DFT results

HSE06 gives CoSb2-type IrN₂ (-1.5% uniaxial strain along [100]) a d_max from N to its first coordination shell of 1.412 angstrom and an average strain perpendicular to the loading direction of 0.262 %. r2SCAN gives Al₃InN₄ [#38] (+3% biaxial strain in the (001) plane) a d_max from N to its first coordination shell of 2.128 angstrom and a strain perpendicular to the (001) plane of -3.591 %. r2SCAN predicts that Mg3TaN3 [Cmcm] (+1% biaxial strain in the (100) plane) has a d_max from N to its first coordination shell of 2.456 angstrom and a strain perpendicular to the (100) plane of -0.870 %. r2SCAN gives Nb₂Ta₂AsN₃ [#25] (-1.6% biaxial strain in the (001) plane) a d_max from N to its first coordination shell of 2.310 angstrom and a strain perpendicular to the (001) plane of 1.083 %. HSE06 predicts that AlSc₆N₇ [#71] (+1.6% biaxial strain in the (001) plane) has a d_max from N to its first coordination shell of 2.268 angstrom and a strain perpendicular to the (001) plane of -0.636 %. r2SCAN gives Mg2GaPN4 [Pmn21] (+0.8% biaxial strain in the (001) plane) a d_max from N to its first coordination shell of 1.684 angstrom and a strain perpendicular to the (001) plane of -0.466 %. r²SCAN+D3(BJ) gives NSe₂O [#2] (at 1 GPa) a d_max from N to its first coordination shell of 1.816 angstrom and a volume strain ε_V of -5.747 %. HSE06 gives MoScN₃ [#40] a d_max from N to its first coordination shell of 1.946 angstrom. r2SCAN gives Ga₂NSb [#26] a d_max from N to its first coordination shell of 2.086 angstrom. r2SCAN predicts that TaNO [#12] (-2.4% biaxial strain in the (100) plane) has a d_max from N to its first coordination shell of 2.225 angstrom and a strain perpendicular to the (100) plane of 2.658 %. PBEsol predicts that Sc2AlN3 [Immm] (at 6 GPa) has a d_max from N to its first coordination shell of 2.211 angstrom and a volume strain ε_V of -2.533 %. rVV10 gives NOCl [P21/c] (at 4 GPa) a d_max from N to its first coordination shell of 1.124 angstrom and a volume strain ε_V of -18.46 %.